Computed values

When Ba3SbP [Cmmm] is calculated with r2SCAN+rVV10, the incompressibility is 29 GPa.
When Sc5Sn3Si [P63/mcm] is calculated with r2SCAN meta-GGA, the incompressibility is 77 GPa.
We ran r2SCAN meta-GGA on La4YSc3Se8 [R-3m] and found that its incompressibility is 78 GPa.
When Ti3Ni2Au3 [P-62m] is calculated with r2SCAN meta-GGA, the incompressibility is 166 GPa.
We ran r2SCAN meta-GGA on TiNiIn [P63/mmc] and found that its incompressibility is 138 GPa.
When SrPt3Si2 [P6/mmm] is calculated with r2SCAN meta-GGA, the incompressibility is 151 GPa.
When Na3AlP3O9N [P213] is calculated with r2SCAN meta-GGA, the incompressibility is 65 GPa.
We ran r2SCAN meta-GGA on KAg2PS4 [I-42m] and found that its incompressibility is 42 GPa.
When VCrPt6 [P4/mmm] is calculated with r2SCAN meta-GGA, the incompressibility is 247 GPa.
When Yb5Fe4Al17Si6 [P4/mmm] is calculated with r2SCAN meta-GGA, the incompressibility is 91 GPa.
We ran r2SCAN meta-GGA on Ti4CrFe3 [P4/mmm] and found that its incompressibility is 178 GPa.
When ScPd2Ga2Sn [P-3m1] is calculated with r2SCAN meta-GGA, the incompressibility is 95 GPa.
When ErAu3Al7 [R-3c] is calculated with r2SCAN meta-GGA, the incompressibility is 115 GPa.
We ran r2SCAN+rVV10 on LiHgPaCl6 [P-31c] and found that its incompressibility is 7 GPa.
When IrCu5 [C2/m] is calculated with r2SCAN meta-GGA, the incompressibility is 188 GPa.
When ZrFeSi [Pnma] is calculated with r2SCAN meta-GGA, the incompressibility is 152 GPa.
We ran r2SCAN meta-GGA on HfNi2As [P63/mmc] and found that its incompressibility is 181 GPa.
When Y3Mg2In [P-3m1] is calculated with r2SCAN meta-GGA, the incompressibility is 51 GPa.
When Ca2Ag2Au3 [C2/m] is calculated with r2SCAN meta-GGA, the incompressibility is 73 GPa.
When Ca2LaNbO6 [Pc] is calculated with r2SCAN meta-GGA, the incompressibility is 139 GPa.
When Y3InN [P63/mmc] is calculated with r2SCAN meta-GGA, the incompressibility is 72 GPa.
We ran r2SCAN+rVV10 on C7H7NO3 [P-1] and found that its incompressibility is 13 GPa.
When BaCa2LaPd [P4/mmm] is calculated with r2SCAN meta-GGA, the incompressibility is 27 GPa.
We ran r2SCAN meta-GGA on Sc4InGaN2 [P-6m2] and found that its incompressibility is 113 GPa.